First-principles data

Calculations on the CH3CH2OH* → CH2CH2OH* + H* step on the (0001) facet of Ru precovered with 1.3 DMBD per nm² (1.59 nm² cell, dmbd: 2,3-dimethylbutadiene) with harmonic transition-state theory on RPBE//rev-vdW-DF2 yield a log10 of the backward rate constant in s⁻¹ (300 °C, per site at unit coverages) of 6.4. With harmonic transition-state theory on RPBE//rev-vdW-DF2, we obtain for the reaction RhO(EtCp)* → Rh(EtCp)* + O* on Rh(100) a log10 of the backward rate constant in s⁻¹ (300 °C, per site at unit coverages) of 2.3. With harmonic transition-state theory on RPBE//rev-vdW-DF2, we obtain for CH3F* → CH3* + F* on Al/Ru-terminated RuAl(110) (remark: the saddle is mainly another motion than the bond's breaking; further bonds break past the saddle) a log10 of the backward rate constant in s⁻¹ (300 °C, per site at unit coverages) of -1.3 and a log10 of the reaction probability per collision from the gas (300 °C) of -8.4. With harmonic transition-state theory on optB88-vdW//rev-vdW-DF2, we obtain for H2O* dissociation to OH* and H* on the Mo(321) surface at a Cp precoverage of 2.4 nm⁻² (lateral cell area: 1.67 nm²) (remark: the same calculation in rev-vdW-DF2 missed its lab check on clean surfaces' barriers; the layer rearranges into a lower form than its reference; the layer has a lower arrangement that the search missed) a log10 of the backward rate constant in s⁻¹ (300 °C, per site at unit coverages) of -4.4. With harmonic transition-state theory on RPBE//rev-vdW-DF2, we obtain for COH(ads) → OH(ads) + C(ads) on mixed-terminated (Si/Ti) Ti5Si3(0001) (remark: the program warned about an electronic state; an adsorbed atom has sunk below the surface) a log10 of the backward rate constant in s⁻¹ (300 °C, per site at unit coverages) of -27.5. With harmonic transition-state theory on optB88-vdW//rev-vdW-DF2, we obtain for the reaction HfCp2N* → HfCpN* + (Cp)* on Hf/N-terminated HfN(100) (remark: the same calculation in rev-vdW-DF2 missed its lab check on barriers) a log10 of the backward rate constant in s⁻¹ (300 °C, per site at unit coverages) of 9.1. With harmonic transition-state theory on RPBE//rev-vdW-DF2, we obtain for the reaction CH3CH2OH* → CH3CHOH* + H* on Pt(111) a log10 of the backward rate constant in s⁻¹ (300 °C, per site at unit coverages) of 6.6 and a log10 of the reaction probability per collision from the gas (300 °C) of -9.0. Calculations on the decomposition of surface-bound SiH2Cl2 to surface-bound SiH2Cl and Cl on Si-terminated TaSi2(10-12) bearing an Cl precoverage of 9.2 per nm² (lateral cell area: 1.53 nm²) with harmonic transition-state theory on rev-vdW-DF2 (remark: this method missed its lab check on clean surfaces' barriers; the surface itself rearranges; the layer rearranges into a higher form than its reference, and a lower one may exist; an adsorbed state may be short-lived; the layer has a lower arrangement that the search missed; counts from the reactant's rearranged layer; the top may be too high, as its layer is in a higher form than the reactant's; may include a further rebuilding of the surface; the layer is metastable; only an estimate, as no saddle converged) yield a log10 of the backward rate constant in s⁻¹ (300 °C, per site at unit coverages) of -2.0. Calculations on the reaction of adsorbed MoCl4 with adsorbed H to form adsorbed MoCl3 and adsorbed HCl on the Si-terminated (110) facet of Mo5Si3 with harmonic transition-state theory on r2SCAN+rVV10//rev-vdW-DF2 (remark: the same calculation in rev-vdW-DF2 missed its lab check on barriers; the barrier may be far too high, as the path may not begin at the reactant's lowest pose; the path may not begin at the reactant's pose; only an estimate, as no saddle converged; further bonds break past the saddle) yield a log10 of the backward rate constant in s⁻¹ (300 °C, per site at unit coverages) of -2.6. Calculations on the reaction H2* → 2 H* on Ru/Si-terminated CsCl-type RuSi(110) precovered with 14.4 Si per nm² (lateral cell area: 0.97 nm²) with harmonic transition-state theory on optB88-vdW//rev-vdW-DF2 (remark: the same calculation in rev-vdW-DF2 missed its lab check on clean surfaces' barriers; the surface itself rearranges) yield a log10 of the backward rate constant in s⁻¹ (300 °C, per site at unit coverages) of 0.7. Calculations on Al(CH3)3* → Al(CH3)2* + CH3* on PF3-precovered (2.9 nm⁻²) Al/Ir-terminated IrAl(110) (lateral cell area: 1.02 nm²) with harmonic transition-state theory on RPBE//rev-vdW-DF2 (remark: a bond is so stretched that an adsorbate may be little more than its pieces; no saddle, as the path falls straight to the products) yield a log10 of the backward rate constant in s⁻¹ (300 °C, per site at unit coverages) of 3.2. With harmonic transition-state theory on optB88-vdW//rev-vdW-DF2, we obtain for Si3H8(ads) → SiH3SiH2SiH2(ads) + H(ads) on NiSi(010) (Ni/Si termination, b < a < c) (remark: the same calculation in rev-vdW-DF2 missed its lab check on barriers; an adsorbate has partly split; the barrier may be too low, as DFT didn't follow the whole path) a log10 of the backward rate constant in s⁻¹ (300 °C, per site at unit coverages) of 4.2. Calculations on the reaction Al(C2H5)2(hfac)* → Al(C2H5)2* + hfac* on Al/Cu-terminated θ-CuAl2(101) (hfac: hexafluoroacetylacetonate) with harmonic transition-state theory on optB88-vdW//rev-vdW-DF2 (remark: the same calculation in rev-vdW-DF2 missed its lab check on barriers; the surface itself rearranges; the path may rise further; only an estimate, as no saddle converged) yield a log10 of the backward rate constant in s⁻¹ (300 °C, per site at unit coverages) of 8.6. Calculations on the reaction SiH2Cl2* → SiH2Cl* + Cl* on Ni-terminated δ-Ni2Si(100) (axes b < a < c) precovered with 5.7 Cl per nm² (1.05 nm² cell) with harmonic transition-state theory on RPBE//rev-vdW-DF2 (remark: the barrier may be too high, as the path starts above the reactants' lowest state) yield a log10 of the backward rate constant in s⁻¹ (300 °C, per site at unit coverages) of 5.3 and a log10 of the reaction probability per collision from the gas (300 °C, if the layer doesn't block it) of -11.6. Calculations on the reaction WO(C2H5)Cl3* → WO(C2H4)Cl3* + H* on W(110) with harmonic transition-state theory on RPBE//rev-vdW-DF2 yield a log10 of the backward rate constant in s⁻¹ (300 °C, per site at unit coverages) of -2.1. Calculations on the reaction Al(CH3CH(CH2)CH3)2(Cp)* → Al(CH3CH(CH2)CH3)(Cp)* + CH3CH(CH2)CH3* on Al/Cu-terminated η2-CuAl(001) (axes b < c < a) with harmonic transition-state theory on r2SCAN+rVV10//rev-vdW-DF2 (remark: the same calculation in rev-vdW-DF2 missed its lab check on barriers) yield a log10 of the backward rate constant in s⁻¹ (300 °C, per site at unit coverages) of 9.2 and a log10 of the reaction probability per collision from the gas (300 °C) of 0.0. With harmonic transition-state theory on rev-vdW-DF2, we obtain for the reaction SiH2I2* → SiH2I* + I* on Co/Si-terminated CoSi(100) precovered with 2.6 acac per nm² (1.56 nm² cell, acac: acetylacetonate) (remark: this method missed its lab check on clean surfaces' barriers; the layer rearranges into a higher form than its reference, and a lower one may exist) a log10 of the backward rate constant in s⁻¹ (300 °C, per site at unit coverages) of 10.6. Calculations on the reaction NH3* + Br* → NH2* + HBr* on Sc/Si-terminated ScSi(010) (axes c < a < b) with harmonic transition-state theory on r2SCAN+rVV10//rev-vdW-DF2 (remark: the same calculation in rev-vdW-DF2 missed its lab check on barriers) yield a log10 of the backward rate constant in s⁻¹ (300 °C, per site at unit coverages) of 7.2. With harmonic transition-state theory on r2SCAN+rVV10//rev-vdW-DF2, we obtain for the formation of Al(CH3)2* and H* from AlH(CH3)2* on the Al/Rh-terminated RhAl(110) slab with Cl preadsorbed at an areal density of 5.9 nm⁻² (lateral cell area: 1.01 nm²) (remark: the same calculation in rev-vdW-DF2 missed its lab check on clean surfaces' barriers; the layer rearranges into a higher form than its reference, and a lower one may exist) a log10 of the backward rate constant in s⁻¹ (300 °C, per site at unit coverages) of 11.9 and a log10 of the reaction probability per collision from the gas (300 °C, if the layer doesn't block it) of 0.0. With harmonic transition-state theory on r2SCAN+rVV10//rev-vdW-DF2, we obtain for the reaction HCl* → Cl* + H* on Si-terminated MnP-type RhSi(011) (axes b < a < c) precovered with 15.2 F per nm² (lateral cell area: 1.58 nm²) (remark: the same calculation in rev-vdW-DF2 missed its lab check on clean surfaces' barriers; the surface itself rearranges; the layer rearranges into a lower form than its reference; an adsorbed state may be short-lived; the layer has a lower arrangement that the search missed; may include a further rebuilding of the surface; the layer is metastable; only an estimate, as no saddle converged; may be too fast, as any rise to the separated fragments isn't counted; a reactant or product has no intact minimum) a log10 of the backward rate constant in s⁻¹ (300 °C, per site at unit coverages) of 7.3. Calculations on N(CH3)2* dissociation to CH3NCH2* + H* over Si-precovered, Si-terminated NbSi2(10-12) (13.7 adatoms/nm²) (lateral cell area: 1.53 nm²) with harmonic transition-state theory on RPBE//rev-vdW-DF2 (remark: the surface itself rearranges; the layer rearranges into a lower form than its reference; the layer has a lower arrangement that the search missed) yield a log10 of the backward rate constant in s⁻¹ (300 °C, per site at unit coverages) of 5.1. With harmonic transition-state theory on RPBE//rev-vdW-DF2, we obtain for SiH2I2(ads) → SiH2I(ads) + I(ads) on WSi2(112) (tetragonal, Si termination, O precoverage 12.9 nm⁻²) (lateral cell area: 1.24 nm²) (remark: the surface itself rearranges; may include a further rebuilding of the surface; only an estimate, as no saddle converged) a log10 of the backward rate constant in s⁻¹ (300 °C, per site at unit coverages) of -0.4 and a log10 of the reaction probability per collision from the gas (300 °C, if the layer doesn't block it) of -22.7. With harmonic transition-state theory on rev-vdW-DF2, we obtain for SiH4* + Br* → SiH3* + HBr* on the Si-terminated (10-11) surface of hexagonal MoSi2 (remark: this method missed its lab check on barriers) a log10 of the backward rate constant in s⁻¹ (300 °C, per site at unit coverages) of 3.1. Calculations on the decomposition of SiI3CH3* into SiI2CH3* and I* over Si/Ti-terminated TiSi2(131) in the C54 phase (lattice constants ordered a < b < c) with harmonic transition-state theory on rev-vdW-DF2 (remark: this method missed its lab check on barriers; it probably has a faster way to split; further bonds break past the saddle) yield a log10 of the backward rate constant in s⁻¹ (300 °C, per site at unit coverages) of 2.2 and a log10 of the reaction probability per collision from the gas (300 °C) of 0.0. With harmonic transition-state theory on optB88-vdW//rev-vdW-DF2, we obtain for the reaction SiH4* + F* → SiH3* + HF* on Si-terminated Mo3Si(110) precovered with 17.7 F per nm² (lateral cell area: 1.35 nm²) (remark: the same calculation in rev-vdW-DF2 missed its lab check on clean surfaces' barriers; the surface itself rearranges; the layer rearranges into a higher form than its reference, and a lower one may exist; only an estimate, as no saddle converged) a log10 of the backward rate constant in s⁻¹ (300 °C, per site at unit coverages) of 2.0. With harmonic transition-state theory on RPBE//rev-vdW-DF2, we obtain for the reaction Co(CH2CHCH2)(CO)3* → Co(CH2CHCH2)(CO)2* + CO* on Co/Si-terminated CoSi2(110) (remark: DFT didn't follow the whole path) a log10 of the backward rate constant in s⁻¹ (300 °C, per site at unit coverages) of -8.3 and a log10 of the reaction probability per collision from the gas (300 °C) of -11.7. Calculations on the dissociation of Mo(NH3)Br* into MoBr* and NH3* on Mo/N-terminated β-Mo2N(001) with harmonic transition-state theory on RPBE//rev-vdW-DF2 (remark: the program warned about an electronic state) yield a log10 of the backward rate constant in s⁻¹ (300 °C, per site at unit coverages) of 7.3. Calculations on the reaction Co(acac)3* + H* → Co(acac)2* + Hacac* on Al/Co-terminated CoAl(110) (Hacac: acetylacetone (enol), acac: acetylacetonate) with harmonic transition-state theory on rev-vdW-DF2 (remark: this method missed its lab check on barriers; the program warned about an electronic state; DFT didn't follow the whole path) yield a log10 of the backward rate constant in s⁻¹ (300 °C, per site at unit coverages) of -6.8. Calculations on the reaction H2O2* → OOH* + H* on Ir(111) precovered with 1.9 (EtCp) per nm² (1.61 nm² cell) with harmonic transition-state theory on RPBE//rev-vdW-DF2 (remark: an adsorbed state may be short-lived) yield a log10 of the backward rate constant in s⁻¹ (300 °C, per site at unit coverages) of 4.2. Calculations on the reaction IrF* → Ir* + F* on Si-terminated IrSi(011) (axes b < a < c) precovered with 5.1 F per nm² (1.57 nm² cell) with harmonic transition-state theory on rev-vdW-DF2 (remark: this method missed its lab check on clean surfaces' barriers; the surface itself rearranges; the layer rearranges into a higher form than its reference, and a lower one may exist; an adsorbed state may be short-lived) yield a log10 of the backward rate constant in s⁻¹ (300 °C, per site at unit coverages) of 9.8.